Simulation summary

RPBE//rev-vdW-DF2 predicts that the reaction HCO* → CO* + H* on Ru(10-15) has an activation energy (E$_a$) relative to the adsorbed reactant state of 0.05 eV. r2SCAN+rVV10//rev-vdW-DF2 predicts that decomposition of adsorbed Mo(C$_2$H$_5$)Cl$_3$ to adsorbed MoCl$_3$ and adsorbed C$_2$H$_5$ on the Mo(110) surface (remark: the same calculation in rev-vdW-DF2 missed its lab check; a bond is so stretched that an adsorbate may be little more than its pieces; only an estimate, as no saddle converged; the top lies below the separated reactants or products) has an activation energy (E$_a$) relative to the adsorbed reactant state of 0.15 eV. rev-vdW-DF2 predicts that the reaction Ir(CH3C(O)CC(CH3)O)(acac)2* → Ir(acac)2* + CH3C(O)CC(CH3)O* on Ir(111) (acac: acetylacetonate) (remark: this method missed its lab check) has an activation energy (E$_a$) relative to the adsorbed reactant state of 0.66 eV. rev-vdW-DF2 predicts that the elementary step SiCl$_3$* → SiCl$_2$* + Cl* at the Ni/Si-terminated (111) surface of NiSi (remark: this method missed its lab check) has an activation energy (E$_a$) relative to the adsorbed reactant state of 0.15 eV. optB88-vdW//rev-vdW-DF2 gives the elementary step SiI$_4$* → SiI$_3$* + I* at the Co/Si-terminated (100) surface of CoSi (remark: the same calculation in rev-vdW-DF2 missed its lab check; an adsorbate has partly split; further bonds break past the saddle) an activation energy (E$_a$) relative to the adsorbed reactant state of 0.04 eV. optB88-vdW//rev-vdW-DF2 predicts that the dissociation of adsorbed Ta(NH$_2$)Br$_2$ to adsorbed TaBr$_2$ and NH$_2$ on N-terminated ε-TaN(10-11) (remark: the same calculation in rev-vdW-DF2 missed its lab check) has an activation energy (E$_a$) relative to the adsorbed reactant state of 0.76 eV. r2SCAN+rVV10//rev-vdW-DF2 predicts that the reaction SiI3CH3* → CH3* + SiI3* on Si-terminated C54-TiSi2(111) (remark: the same calculation in rev-vdW-DF2 missed its lab check; only an estimate, as no saddle converged) has an activation energy (E$_a$) relative to the adsorbed reactant state of 1.51 eV and an apparent activation energy relative to the gas-phase reactant of 0.84 eV. RPBE//rev-vdW-DF2 predicts that the reaction Al(N(CH3)2)F* → AlF* + N(CH3)2* on Al/Ni-terminated NiAl(110) has an activation energy (E$_a$) relative to the adsorbed reactant state of 1.16 eV. optB88-vdW//rev-vdW-DF2 gives the elementary step CH$_3$F* → CH$_3$* + F* at the Al/Co-terminated (110) surface of CoAl (remark: the same calculation in rev-vdW-DF2 missed its lab check) an activation energy (E$_a$) relative to the adsorbed reactant state of 0.78 eV and an apparent activation energy relative to the gas-phase reactant of 0.51 eV. RPBE//rev-vdW-DF2 predicts that the dissociation step acacH(ad) → acac(ad) + H(ad) on the Rh(111) facet (Hacac: acetylacetone (enol), acac: acetylacetonate) (remark: the reactant is unbound in this method, so this means little) has an activation energy (E$_a$) relative to the adsorbed reactant state of 0.84 eV. r2SCAN+rVV10//rev-vdW-DF2 gives RuH_ads → Ru_ads + H_ads on RuAl(100), Al-terminated (remark: the same calculation in rev-vdW-DF2 missed its lab check) an activation energy (E$_a$) relative to the adsorbed reactant state of 0.80 eV. r2SCAN+rVV10//rev-vdW-DF2 gives the CHCHCHC* → CHCHCH* + C* step on the tetragonal MoSi$_2$(112) surface with Si termination (remark: the same calculation in rev-vdW-DF2 missed its lab check) an activation energy (E$_a$) relative to the adsorbed reactant state of 1.95 eV. rev-vdW-DF2 gives the reaction Co(Cp)* → Co* + (Cp)* on Si-terminated CoSi2(111) precovered with 16.1 Si per nm² (periodic surface cell of 1.12 square nanometres) (remark: this method missed its lab check on clean surfaces' barriers) an activation energy (E$_a$) relative to the adsorbed reactant state of 1.68 eV, an activation energy of the reverse reaction from the separately adsorbed products of 0.59 eV and a transition-state energy relative to that on the clean surface, both referenced to the gas phase of 0.64 eV.